DFT results

gaseous GaH3(CO)⁺, doublet, cation of: carbonyltrihydridogallium
functional: ωB97X-D3(BJ)
∠(H–Ga–H)_max: 141 deg